Simulation summary

With evGW@r2SCAN, we obtain for Ag2HgSI2 (Cmc2_1) a calculated band gap of 3.0 eV.
With DFT (r2SCAN), we obtain for neutral V_Tl in Li2TlI3 (P-4m2) (supercell of 48 atoms) a calculated largest Eg near the Fermi energy of 3.360 eV and a calculated energy separation between the highest filled and lowest empty states of 0.000 eV.